DFT results

HSE06 on r²SCAN geometries run on a-InGaZnO4 (cooling rate 3 K/ps), Ga atom (bonded to 5 O; 2.93 Å from the defect) at interstitial H (charge +1; as a hydroxyl; nearest metals Zn at 2.4 Å, Zn at 2.4 Å, In at 2.5 Å, Ga at 2.6 Å and Ga at 2.9 Å) (remark: such values missed their lab check; a learned potential made the glass; includes a lasting rearrangement of the glass) finished: quadrupole interaction constant C_Q of the ⁷¹Ga nucleus = 19.0 MHz